DFT results

Crystal  System  Theory  Remark  Result
CH₃CH(CH₃)OH* → CH₃CH(CH₂)OH* + H* on Rh(111) with 2.5 nm⁻² of preadsorbed N,N'-dimethylacetamidinate  1.57 nm² cell, Me-amd: N,N'-dimethylacetamidinate  rev-vdW-DF2  this method missed its lab check on clean surfaces' barriers  forward barrier Ea,fwd, referenced to the adsorbed reactant 0.79 eV
Si₂H₆* → SiH₃SiH₂* + H* on TaSi₂(101̄2), Si-terminated, 7.9 CH₃O nm⁻² precoverage  1.53 nm² cell  harmonic transition-state theory on optB88-vdW//rev-vdW-DF2  the same calculation in rev-vdW-DF2 missed its lab check on clean surfaces' barriers; the surface itself rearranges; the layer rearranges into a lower form than its reference; an adsorbed state may be short-lived; it may split as it lands; the layer has a lower arrangement that the search missed; counts from the reactant's rearranged layer; the top may be too high, as its layer is in a higher form than the reactant's; the search may have missed a lower arrangement of the layer; may include a further rebuilding of the surface; the barrier may be far too high, as the top wasn't joined to the reactant; no saddle, as the path falls straight to the products  log₁₀ of the forward rate constant kf (s⁻¹) at 200 °C 1.8; log₁₀ of the forward rate constant kf (s⁻¹) at 300 °C 3.2; log₁₀ of the forward rate constant kf (s⁻¹) at 400 °C 4.2
GaN  Cd(Ga)–Beᵢ pair, charge +1, C1 but nearly Cs symmetry, local vibrational mode: the 4th highest of 7, in a phonon gap  DFT-r2SCAN  -  fraction of the mode's kinetic energy on a Ga atom 2.55 Å from the defect's Be atom 0.02; fraction of the mode's kinetic energy on a Ga atom 2.29 Å from the defect's Be atom 0.02; vibration angle of the defect's Be atom with respect to the c-axis 17 deg
amorphous multicomponent oxide with In, Ga and Zn cations in a mole ratio of 1:1:2  Ga atom (bonded to 4 O; 3.04 Å from the defect) at interstitial H (charge -1; as a hydroxyl; nearest metals Zn at 2.4 Å, Zn at 2.5 Å, Zn at 2.5 Å, Ga at 2.5 Å and Zn at 2.9 Å)  DFT-r2SCAN  not checked against measurements; a learned potential made the glass; it may ionize in a larger cell; metals trap two of the electrons, and in HSE06 such forms are almost never as stable as charge +1; without the cell's charged background, about 0.2 eV higher per unit of positive charge; with the core hole its sign may differ  Ga 1s XPS binding energy shift (initial-state approximation) referenced to the mean of all Ga sites in the defect-free film 0.23 eV; change in the atom's initial-state Ga 1s binding energy on introducing the defect 0.19 eV
bare RuAl(110) surface  ordered monolayer of the carboxylic acid C12H24O3 (R-COOH → RCOO* + ½ H2, R = 11-hydroxyundecyl), 3.99 molecules per nm², 1 per cell  rev-vdW-DF2  r2SCAN+rVV10's magnetism here may be an artefact  no. of gauche bonds in tails 0 per cell; average number of bonds formed with the substrate 2 per molecule; avg. bond length, adsorbate O to substrate Ru 2.11 Å
the reaction HCOOH* → CHOH* + O* on Ir(111) precovered with 1.9 hfac per nm²  1.61 nm² cell, hfac: hexafluoroacetylacetonate  rev-vdW-DF2  this method missed its lab check on clean surfaces' barriers  forward barrier Ea,fwd, referenced to the adsorbed reactant 0.93 eV; reverse reaction barrier with respect to separately adsorbed products 0.70 eV
hafnon (HfSiO₄)  Ti(Hf)–V(O) pair, charge +1, spin 1/2, about Cs symmetry, nucleus: Ti with 7 O at 2.02 to 2.50 Å, part of the defect and with the most spin  r2SCAN on HSE06 geometries  transition-metal guests' couplings missed their lab check; the orbital term is left out, and may be large; in a test radical the isotropic part was over 25% off the all-electron value  A_dip(⁴⁷Ti) (A∥ = A_iso + 2A_dip) 15.2 MHz
InGaZnO₄ quenched into the amorphous state at 3 K ps⁻¹  In atom (bonded to 6 O; 3.48 Å from the defect) at an O vacancy with one H 3.6 Å away (charge -1; as H on metal; the missing O was bonded to 2 In and 1 Zn; the metals nearest to the vacant site are Zn at 1.4 Å, Ga at 1.5 Å, In at 2.4 Å, Zn at 2.9 Å and Zn at 3.5 Å)  LAK on r2SCAN geometries  such values missed their lab check, which had only other elements; a learned potential made the glass; metals trap two of the electrons, and in HSE06 such forms are almost never as stable as charge +1  C_Q (e²qQ/h) of ¹¹⁵In -126 MHz
hydroxylated monoclinic HfO2(-111), with 2.3 terminal OH and 2.3 bridging OH per nm²  C atom (in C16H40N4Ta; bonded to 2 H, N and C; one of 6 alike) of reacted Ta(NtBu)(NEt2)3 (turned into C16H40N4Ta (with H from the slab, on O)), coverage 0.57 per nm²  r2SCAN ΔSCF on r2SCAN+rVV10 geometries  its lab check passed, but had no case like this; other products may be lower  BE(C 1s) relative to E_vac of the surface prior to adsorption (single-line experimental calibration) 290.34 eV
amorphous ternary oxide containing gallium and zinc in a mole ratio of 1 to 1  metal with a share of the trapped electrons at an O vacancy holding one H (charge -1; with two electrons trapped on metals)  HSE06 on r2SCAN geometries  such values missed their lab check; a learned potential made the glass; some sites include a lasting rearrangement of the glass  average absolute value of e²qQ/h (C_Q) for ⁷¹Ga at 29 such sites occupied by gallium 26.4 MHz; absolute ⁷¹Ga C_Q (lowest of 29 sites where that metal is Ga) 14.0 MHz; highest gallium-71 quadrupolar coupling magnitude C_Q across 29 sites where the atom is gallium 52.5 MHz; 1σ dispersion of the absolute quadrupole coupling constant C_Q of gallium-71 over 29 sites occupied by gallium 8.2 MHz; average absolute C_Q of ⁷¹Ga, 6 sites with 2 O and 1 H neighbours 27.3 MHz; mean absolute quadrupolar coupling constant C_Q (e²qQ/h) of ⁷¹Ga over the 21 sites with 3 O neighbours 26.3 MHz
single Ir adatom at a square-microfacet (A-type) step on the Au(111) surface  -  transition-state theory on RPBE with r2SCAN+rVV10's prefactor  the same calculation in r2SCAN+rVV10 missed its lab check on barriers; the adatom is metastable, as it's lower once it enters or rearranges the surface; the prefactor is assumed, and may be tenfold off; only a scale, as the barrier is under 3 kT  per-path rate constant for interlayer exchange down the step at 25 °C 2.4e+12 s⁻¹; per-path rate constant for interlayer exchange down the step at 100 °C 2.5e+12 s⁻¹; per-path rate constant for interlayer exchange down the step at 250 °C 2.6e+12 s⁻¹; per-path rate constant for interlayer exchange down the step at 400 °C 2.7e+12 s⁻¹
Si(100)-(2×1) with the dangling bond of every dimer atom saturated by one Cl  surface Si atom (bonded to 3 Si, and to I of the adsorbate; 1.9 Å below the adsorbate-free surface's top heavy atom) beside reacted TiI4 (split into ClI3Ti (with Cl from the slab, with no bond to the surface) and I (on Si)), coverage 0.85 per nm²  PBEsol ΔSCF on r2SCAN+rVV10 geometries  its lab check passed, but had no case like this; other products may be lower  BE(Si 2p3/2) relative to E_vac of the surface prior to adsorption (single-line experimental calibration) 105.56 eV; ΔBE(Si 2p3/2) vs. the substrate peak 0.55 eV